Formula; Space group; Case; Functional; Remark; Result
a-InGaZnO4 with OH coverage of 6.9 nm⁻²; -; "F atom (no bond to the surface; accepting an H bond from O) of reacted NF3 (split into FNO (with O from the slab, with no bond to the surface), F (on Ga and Zn) and F (on Ga)), coverage 0.86 per nm²"; r2SCAN ΔSCF on r2SCAN+rVV10 geometries; "not checked against measurements; one small patch, and a learned potential made the glass; the surface is metastable, as it has a lower form; other products may be lower"; initial-state component of the F 1s binding energy shift with respect to F bound to N in gaseous NF3 -3.14 eV
amorphous HfO2 with 6.7 OH per nm²; -; reaction MoOF4 → MoOF3* + F*, 1.19 nm² cell; HSE06-D3(BJ)//r2SCAN+rVV10; "r2SCAN+rVV10 missed its lab check on barriers; a higher saddle may lie on the way; one patch of a glass that a learned potential made; other bonds change too"; transition-state level, with the zero of energy at the separated reactants -1.56 eV
alpha-quartz silica; P3221, no. 154; As atom occupying a Si lattice site adjacent to H at an interstitial site, in its lowest form at each charge; DD-r2SCAN; "the pair may not be bound; not checked against measurements"; "(0/-2) defect level above the top of the valence band 8.80 eV; dε(0/-2)/dP, referenced to the VBM 12 meV/GPa; linear pressure coefficient of E_CBM − ε(0/-2) 117 meV/GPa"
cyclo-CH2CH2CH2CHCHCH adsorption structure on Ru(10-15); -; -; optB88-vdW//rev-vdW-DF2; the same calculation in rev-vdW-DF2 missed its lab check; formation energy ΔE_f with respect to gaseous CH4 and H2 3.32 eV
elementary step CH2CHCH* + O* → CHCHCH* + OH* on Co(0001); -; -; r2SCAN+rVV10//rev-vdW-DF2; not checked against measurements; surface reaction energy ΔE, each adsorbate in its own cell 0.17 eV
Cu substituting for Al at the Σ5 (210)[001] symmetric tilt grain boundary in L12 Al3Sc; -; 0.89 solute atoms per nm²; r2SCAN + Landauer transport; "this method missed its lab check on pure metals' clean boundaries; may not be converged"; "change in specific resistance relative to the clean grain boundary 0.28 fΩ m²; specific resistance 1.82 fΩ m²; average electron reflection coefficient 51.1 %; Landauer G/A 0.2815 ×10¹⁵ S/m²"
reaction Mo(CH2CHCH2)Cp(CO)2* → Mo(CH2CCH2)Cp(CO)2* + H* on Mo(321); -; -; optB88-vdW//rev-vdW-DF2; "the same calculation in rev-vdW-DF2 missed its lab check; the barrier may be too low, as DFT didn't follow the whole path; the barrier may be far too high, as the path may not begin at the reactant's lowest pose"; "activation energy from the adsorbed reactant 0.54 eV; transition-state energy relative to the gas-phase reactant -4.64 eV"
rock-salt magnesium oxide; -; Cu atom occupying a Mg lattice site, in its lowest form at each charge; DD-r2SCAN; not checked against measurements; "ΔV_rel (q = -1, E_F = E_V) 4.6 Å^3; relaxation volume ΔV_rel of the -1 charge state, Fermi energy at the conduction band edge -5.8 Å^3; strain derivative of the defect formation energy, dE_f/dε, for biaxial tension in the (001) plane, q = -1, E_F at the VBM -73 meV/%; slope of defect formation energy vs. tensile strain, uniaxial stress along [110], charge -1, Fermi level at the valence band edge -34 meV/%"
Al(111) + 7.3 F/nm² (adsorbed on the bare surface); -; reaction F(g) → F(surface), 0.83 nm² cell; rev-vdW-DF2//r2SCAN+rVV10; "r2SCAN+rVV10 missed its lab check; a rebuilt layer, which a real surface needn't reach"; average reaction energy from zero to this coverage -5.58 eV
reaction of GaF3 with HCl to form GaClF2 and HF in the gas phase; -; -; ωB97X-D3(BJ); -; "r(Ga–Cl) for the bond formed in the first product 2.09 Å; Mayer bond order of the first product's new gallium–chlorine bond 1.22; Hirshfeld charge q(Ga) in the first product 0.72 e; H-F bond length in the second product (bond formed by the reaction) 0.93 Å; MBO of the newly formed H–F bond in product 2 0.97"
hydrolysis of the Ge-Ge bond in GeH(GeH3)F-GeH3 (a cluster model of germanium) in aqueous solution; -; 3 further explicit waters, in pure water, associative path; ωB97M-V/SMD//B3LYP-D4; "this method missed its lab check; ωB97M-V's barriers for Ge and SiGe are far above those from measured etch rates"; "ΔE‡_elec(gas) contribution to ΔG‡ (25 °C) 154.0 kJ mol⁻¹; continuum solvation contribution to ΔG‡ at 25 °C -47.3 kJ mol⁻¹; ΔZPE‡ at 25 °C -8.7 kJ mol⁻¹; thermal enthalpy component of the free energy barrier at 25 °C -0.3 kJ mol⁻¹; entropic contribution (−TΔS‡) to the Gibbs free energy of activation at 25 °C 44.8 kJ mol⁻¹"
chlorinated α-Al2O3(0001), with 5.1 terminal Cl and 5.1 bridging OH per nm²; -; etch step *AlCl + *OH + HCl(g) → *AlCl-Cl + H2O(g) (HCl turning OH into H2O), 1.37 nm² cell; HSE06-D3(BJ)//r2SCAN+rVV10; "not checked against measurements; includes a rearrangement after desorption"; highest overall barrier between any state and a later state, with the desorption step counted 1.42 eV
aqueous cleavage of the B-N bond of B(OH)2-NHB(NH2)2 (a cluster model of boron nitride) by F⁻; -; 3 further explicit waters, etchant at 1 mol/L, an alternative to the lowest path found, associative path; LC-ωPBE-D3(BJ)/SMD//B3LYP-D4; this method missed its lab check; Gibbs free energy barrier at 25 °C (largest rise from the reactants or any preceding minimum) 82.1 kJ mol⁻¹
c-silicon; -; Si vacancy adjacent to Li at an interstitial site, charge +1, spin 1, about Cs symmetry, nucleus: Si with 4 Si at 2.35 to 2.36 Å, 3.66 Å from the atom with the most spin, mean of 2 alike; DD-PBE0 on HSE06 geometries; the isotropic part lacks core polarization; "²⁹Si a_iso -7.65 MHz; b(²⁹Si) (A∥ = a + 2b) -2.34 MHz"
diamond-cubic germanium; Fd-3m, no. 227; substitutional C dopant adjacent to a substitutional N dopant, at the measured lattice, charge -3, atom: Ge with 1 N at 1.87 Å and 3 Ge at 2.44 to 2.45 Å, 1.9 Å from the defect; HSE06 ΔSCF on r2SCAN geometries; "such values missed their lab check; one k-point can split like atoms by about 0.3 eV"; Ge 2p binding energy shift with respect to the pristine bulk -0.19 eV
nonpolar o-phase (Pbcn) Hf0.5Zr0.5O2 (011) film with 8 layers of metal ions and vacuum on both sides; -; indexed on a 4.9 × 5.7 × 5.2 Å cell, Hf and Zr in alternate planes, bare; r2SCAN+rVV10; not checked against measurements; "avg. cation Bader charge, cation layer no. 1 from higher-vacuum-level surface 2.57 e; avg. cation Bader charge, cation layer no. 2 from higher-vacuum-level surface 2.65 e; avg. cation Bader charge, cation layer no. 3 from higher-vacuum-level surface 2.68 e; avg. cation Bader charge, cation layer no. 4 from higher-vacuum-level surface 2.68 e; avg. cation Bader charge, cation layer no. 5 from higher-vacuum-level surface 2.68 e; avg. cation Bader charge, cation layer no. 6 from higher-vacuum-level surface 2.68 e"
acid dissociation equilibrium HNO3 ⇌ H⁺ + NO3⁻ in aqueous solution; -; ligand, in any protonation state: nitrate; ωB97M-V/C-PCM//B3LYP-D4 with no outer waters and a literature proton hydration energy; the same calculation in ωB97M-V/SMD missed its lab check; ionisation constant pKa at 25 °C -4.4